Calculated properties

With DFT-PBEsol, we obtain for the (11-20) surface of Pb3Se2Te (#164) (4.4 Å film) a conduction band minimum below the vacuum level of 3.42 eV.